Simulation summary

4H-carborundum, Mg_Si-Mg_Si complex
functional: r2SCAN meta-GGA
remark: Mg_Si–Mg_Si can rearrange into a lower defect
pair binding energy for (Mg_Si-Mg_Si)¹⁺ from Mg_Si⁰ + Mg_Si¹⁺ (> 0 is attractive): 0.05 eV
pair binding energy for (Mg_Si-Mg_Si)⁰ from Mg_Si⁰ + Mg_Si⁰ (> 0 is attractive): 0.06 eV
pair binding energy for (Mg_Si-Mg_Si)¹⁻ from Mg_Si¹⁻ + Mg_Si⁰ (> 0 is attractive): 0.09 eV
pair binding energy for (Mg_Si-Mg_Si)²⁻ from Mg_Si¹⁻ + Mg_Si¹⁻ (> 0 is attractive): -0.21 eV
pair binding energy for (Mg_Si-Mg_Si)³⁻ from Mg_Si²⁻ + Mg_Si¹⁻ (> 0 is attractive): -0.55 eV

monoclinic HfO2 (P21/c), Mg on Hf's site next to interstitial H
functional: HSE06 hybrid DFT
remark: the host may rearrange around Mg_Hf–H_i(+1)
pair binding energy for (Mg_Hf-Hᵢ)¹⁺ from Mg_Hf⁰ + Hᵢ¹⁺ (> 0 is attractive): 0.46 eV

molybdenite (moly disulfide) (P6₃/mmc), W_Mo-O_S complex
functional: r2SCAN meta-GGA
pair binding energy for (O_S-W_Mo)⁰ from O_S⁰ + W_Mo⁰ (> 0 is attractive): 0.06 eV

CuAu-I ordered InGaAs₂, v_In-Si_Ga complex, alloy with ordered site occupancy
functional: HSE06 hybrid DFT
remark: Si_Ga–v_In can rearrange into a lower defect; v_In can rearrange into a lower defect
pair binding energy for (Si_Ga-v_In)⁰ from Si_Ga¹⁺ + v_In¹⁻ (> 0 is attractive): 0.43 eV